| Formula | Symmetry | Case | Method | Remark | Result |
|---|---|---|---|---|---|
| CaMg2V2O8 | R3m, No. 160 | - | r²SCAN | doubtful | mean electron effective mass 4.96 m_e |
| Pd5Al2 | C2/c, No. 15 | - | GGA-PBEsol | - | lowest optical phonon at the zone centre (negative if imaginary) 62.34 cm⁻¹ |
| Tl4C2SeS5 | C2, No. 5 | - | GGA-PBEsol | - | hole mass (harmonic mean over directions) 1.189 m_e; energy of mixing from Tl2CS3 and Tl2CSe3 in the C2/c structure -1.559 meV/atom |
| YAgZrS4 | Imma, No. 74 | I incorporated on the S sublattice (next to 1 Ag, 2 Y and 1 Zr), 1 in 16 | MS-B86bl | - | calculated widest gap near the Fermi level 0.913 eV; calculated gap between filled and empty levels 0.000 eV |
| Y3PdAuAgIn3 | P3, No. 143 | neutral N interstitial, 27-atom cell | GGA-PBEsol | - | density of states within about 0.4 eV of the Fermi level 0.435 states/eV per atom |
| K3NbO2S2 | Fmm2, No. 42 | - | HISS | - | calculated band gap 4.66 eV |
| BaRh2In | P6_3/mmc, No. 194 | - | r²SCAN | - | formation energy -0.40 eV/atom |
| LuHf2In5 | Cmmm, No. 65 | - | optB88-vdW | doubtful: it includes the strain energy of another functional's geometry | energy of mixing from Lu3In5 and Hf3In5 in the Cmmm structure 55.06 meV/atom |
| Hf2Ga5(100) slab | P4/mbm, No. 127 | 9.3 Å film | LDA | - | density of states within about 0.2 eV of the Fermi level 0.730 states/eV per atom |
| Ca3Ag6SnSi5 | Fmm2, No. 42 | - | GGA-PBEsol | - | density of states within about 0.4 eV of the Fermi level 0.302 states/eV per atom; energy of mixing from CaAg2Si2 and CaAg2Sn2 in the I4/mmm structure 13.14 meV/atom |
| InAl4P2As3 | I-4m2 | neutral Al-on-As antisite (next to 4 Al), 30-atom cell | GGA-PBEsol | doubtful: the moment doesn't fit the electron count, so bands are partly filled on this k-mesh | net spin moment of the cell 1.038 μB; largest spin moment on one atom 0.176 μB |
| Sc2InAlN4 | Cmmm, No. 65 | - | r²SCAN | - | calculated widest gap near the Fermi level 1.331 eV; calculated gap between filled and empty levels 1.331 eV |
| Hf3S5Te | P31m, No. 157 | neutral vacant Hf site, 54-atom cell | vdW-DF2 | doubtful: the moment doesn't fit the electron count, so bands are partly filled on this k-mesh | net spin moment of the cell 0.858 μB; largest spin moment on one atom 0.355 μB |
| SrMg5Se2S4 | C2 | - | ωB97X | doubtful: it includes the strain energy of another functional's geometry | energy of mixing from SrMg5Se6 and SrMg5S6 in the C2/m structure 12.40 meV/atom |
| CoNi2Al2 | - | slab cut parallel to the (001) plane, about 7 Å thick (on the ordered crystal's own axes) | HSE12s | - | work function 4.67 eV |
| AmCl3 | P63/m | neutral O interstitial, 24-atom cell | GGA-PBEsol | - | largest spin moment on one atom 5.815 μB |
| Ta3Nb4 | I4/mmm, No. 139 | - | GGA-PBEsol | - | formation energy 0.00 eV/atom |
| Na2Li2NpO5 | Cm, No. 8 | - | HSE06 | - | largest spin moment on one atom 1.227 μB |
| TaNb4Ru5 | P4/m, No. 83 | - | r²SCAN | - | volume 15.8 Å³/atom |
| BaPdAs | P-6m2 | (11-20) surface, 8.6 Å film | HSE06 | - | density of states within about 0.2 eV of the Fermi level 0.354 states/eV per atom |
| ZrTaC2 | P4/nmm | (100) surface, 9.6 Å film | MACE-MPA-0 (machine-learned potential) | - | surface energy 2.87 J/m2 |
| Fr2Na3Br5 | C2/m | (010) surface, 4.7 Å film | HSE06 | - | mean distance to the nearest neighbour 2.980 Å; distance between the film's outermost nuclei 3.831 Å; shortest distance between two atoms 2.791 Å |
| WS2O | Cmme, No. 67 | - | r²SCAN | - | formation energy -0.89 eV/atom |
| Ag2GaS3(010) slab | Cc, No. 9 | 6.0 Å film | GGA-PBEsol | - | surface energy 0.50 J/m2 |
| Mg2ZrPt3 | P4/mmm, No. 123 | neutral vacant Pt site (next to 4 Mg, 4 Pt and 4 Zr), 24-atom cell | MS-B86bl | - | density of states within about 0.4 eV of the Fermi level 0.517 states/eV per atom |
| CaO3 | - | slab cut parallel to the (010) plane, about 9 Å thick, with Se for the outermost O | HSE12s | - | calculated band gap 3.00 eV |
| La3Co2Ni4 | C2/m, No. 12 | Y incorporated on the La sublattice (site 2 of 2), 1 in 9 | r²SCAN | - | substitution energy -0.26 eV |
| IrCo2(11-20) slab | P-6m2, No. 187 | 5.2 Å film | HISS | not the ground state; doubtful: the run may have ended in a false, metastable or unconverged electronic or spin state | net magnetic moment 1.71 μB/atom |
| Al4NP2As | Pmm2 | neutral P vacancy (site 1 of 2), 32-atom cell | vdW-DF | doubtful: the moment doesn't fit the electron count, so bands are partly filled on this k-mesh | calculated gap between filled and empty levels 0.000 eV |
| Mg2Si2P3As | C2, No. 5 | Sb incorporated on the As sublattice, 1 in 8 | PET-OMAD-S (machine-learned potential) | - | substitution energy 0.74 eV |
| GeO2 | Cc | (010) surface, 4.5 Å film | r²SCAN | - | surface energy 0.49 J/m2 |
| K5LiSb2 | R-3m, No. 166 | - | HSE06 | - | calculated smallest direct gap 1.239 eV |